Simulation summary

[r²SCAN-D4//ωB97X-D3(BJ)] ion-pair production in the gas phase (e + GeF(NH₂)₃ → GeF(NH₂)₂⁺ + NH₂⁻ + e) (remark: not checked against measurements): thermodynamic threshold energy at 0 K = 10.19 eV
[CCSD(T)//ωB97X-D3(BJ)] the gas-phase dissociative electron attachment e⁻ + YCl3(CO) → YCl3⁻ + CO (remark: not checked against measurements): thermodynamic threshold energy at 0 K = -0.94 eV
[B2GP-PLYP-D3(BJ)//ωB97X-D3(BJ)] gas-phase electron-impact dissociative ionization BH(PH₃) + e⁻ → PH₃⁺ + BH + 2e⁻ (remark: not checked against measurements): thermodynamic threshold energy at 0 K = 10.60 eV
[ωB97M-V//ωB97X-D3(BJ)] gas-phase ion-pair formation e⁻ + Hf(iPr)Cl3 → HfCl3⁻ + iPr⁺ + e⁻ (remark: not checked against measurements): thermodynamic threshold energy at 0 K = 8.94 eV
[ωB97M-V//ωB97X-D3(BJ)] the gas-phase dissociative ionization e⁻ + NbF5 → NbF4⁺ + F + 2 e⁻ (remark: not checked against measurements): thermodynamic threshold energy at 0 K = 13.48 eV
[B2GP-PLYP-D3(BJ)//ωB97X-D3(BJ)] capture of a free electron by vapor-phase SiCl(NH₂) with dissociation to SiCl⁻ + NH₂ (remark: not checked against measurements): thermodynamic threshold energy at 0 K = 3.29 eV
[B2GP-PLYP-D3(BJ)//ωB97X-D3(BJ)] gas-phase ion-pair formation e⁻ + chd → C6H7⁺ (SMILES [CH]1C=CC=CC1) + H⁻ + e⁻, parent molecule: 1,3-cyclohexadiene (remark: not checked against measurements): thermodynamic threshold energy at 0 K = 9.21 eV
[PBE0-D3(BJ)//ωB97X-D3(BJ)] the gas-phase ion-pair formation e⁻ + SnH2Cl → SnHCl⁺ (rearranged) + H⁻ + e⁻ (remark: not checked against measurements): thermodynamic threshold energy at 0 K = 9.49 eV